Calculated properties

RhBiF6 (R-3), Co atom occupying a Rh lattice site (Co_Rh), substituted fraction x = 1/4 by r2SCAN (remark: doubtful: the run may have ended in a false, metastable or unconverged electronic or spin state) => substitution energy -1.25 eV
AgCd2GaS4 (Pmn21), Ni substituting for Ga, 1 in 4 by MACE-MPA-0 (machine-learned potential) => substitution energy 2.26 eV